Simulation summary

- amorphous InGaZnO4 of low density (4.75 g/cm³), O atom (bonded to 2 In and 1 Ga; 3.20 Å from the defect) at an O vacancy (charge 0; the missing O was bonded to 1 In and 2 Ga; nearest metals In at 1.6 Å, Ga at 1.6 Å, Ga at 2.5 Å, Ga at 3.3 Å and Ga at 3.6 Å): r2SCAN meta-GGA (remark: such values missed their lab check; a learned potential made the glass; includes a lasting rearrangement of the glass) C_Q(¹⁷O) 5.41 MHz, quadrupolar asymmetry parameter η_Q 0.28